At the r2SCAN meta-GGA level, the (210) surface of LaIrSi-type BaPtAs shows a workfunction of 2.96 eV.
At the r²SCAN+rVV10 level, the (10-10) surface of Hf5AgSn3 (P6_3/mcm) shows a workfunction of 4.31 eV.
According to r2SCAN meta-GGA, the (111) surface of antiperovskite Mn3SnN (Pm-3m) has a workfunction of 4.55 eV.
According to r²SCAN+rVV10, the (102) surface of gallium antimonide (P4/nmm) has a workfunction of 4.49 eV. Experimentally, GaSb (cubic, F-43m) has a work function of 4.76 eV (300 K).
According to DFT (PBEsol), the (011) surface of Hf3SnC (Cmcm) has a workfunction of 3.79 eV.
At the r²SCAN+rVV10 level, the (210) surface of FeB-type YPt (Pnma) shows a workfunction of 3.47 eV.
At the r2SCAN meta-GGA level, the (0001) surface of ScMn6Ga2Ge4 (P-6m2) shows a workfunction of 4.59 eV.
According to r2SCAN meta-GGA, the (31-3) surface of Ag5Au5Zn2 (C2/m) has a workfunction of 4.72 eV.
According to r²SCAN+rVV10, the (102) surface of FeRh5Ga4 (P4/mmm) has a workfunction of 4.25 eV.
At the r2SCAN meta-GGA level, the (010) surface of La5Sn4 (Pnma) shows a workfunction of 4.14 eV.
At the r²SCAN+D4 level, the (0001) surface of NbTe2 (P63/mmc) shows a workfunction of 5.13 eV.
According to r2SCAN meta-GGA, the (100) surface of rock-salt ScP (Fm-3m) has a workfunction of 4.42 eV.
According to r2SCAN meta-GGA, the (021) surface of ScTi2N (Cmmm) has a workfunction of 3.19 eV.
According to r2SCAN meta-GGA, the (011) surface of IrGe (Pnma) has a workfunction of 4.74 eV.
According to DFT (PBEsol), the (010) surface of C49 zirconium disilicide has a workfunction of 4.22 eV. In experiments on ZrSi2 (Cmcm), the work function is 3.95 eV.
At the r2SCAN meta-GGA level, the (310) surface of ThCu4Al8 (I4/mmm) shows a workfunction of 4.18 eV.
At the r2SCAN meta-GGA level, the (111) surface of Sc3AlO (Pm-3m) shows a workfunction of 4.04 eV.
At the r2SCAN meta-GGA level, the (001) surface of Er3Rh3Ga8 (Immm) shows a workfunction of 4.11 eV.
According to r²SCAN+rVV10, the (130) surface of K3Hg8In3 (Immm) has a workfunction of 3.43 eV.
At the r2SCAN meta-GGA level, the (023) surface of Hf4CuN2 (Cmcm) shows a workfunction of 3.54 eV.
At the r2SCAN meta-GGA level, the (102) surface of Sc4O (P2/m) shows a workfunction of 3.21 eV.
At the r2SCAN meta-GGA level, the (112) surface of Fe8Co2Si (C2/m) shows a workfunction of 4.82 eV.
According to r2SCAN meta-GGA, the (312) surface of Fe2BeSi (I4/mmm) has a workfunction of 4.42 eV.
According to DFT (PBEsol), the (130) surface of ScGe2 (Cmcm) has a workfunction of 4.08 eV.
At the r2SCAN meta-GGA level, the (111) surface of SrBi3 (Pm-3m) shows a workfunction of 3.74 eV.
At the r2SCAN meta-GGA level, the (102) surface of BaMg6Si2 (P4/mmm) shows a workfunction of 3.23 eV.
According to r2SCAN meta-GGA, the (201) surface of NdPd2Ge (Pnma) has a workfunction of 3.76 eV.
According to r2SCAN meta-GGA, the (112) surface of SrPdTl2 (Cmcm) has a workfunction of 3.45 eV.
At the r2SCAN meta-GGA level, the (114) surface of Sr2Pt4Si2As (I-4m2) shows a workfunction of 3.89 eV.
According to r2SCAN meta-GGA, the (10-12) surface of Hf2TaC3 (P-3m1) has a workfunction of 3.54 eV.
At the r²SCAN+rVV10 level, the (023) surface of Sc4SiS2 (Cmcm) shows a workfunction of 3.22 eV.
At the r2SCAN meta-GGA level, the (110) surface of iron monoaluminide (P4/mmm) shows a workfunction of 4.58 eV.